formula  symmetry  method  theoretical band gap [eV]
Sn₂Ge₆Se₆TeS  Imm2  HSE06  0.55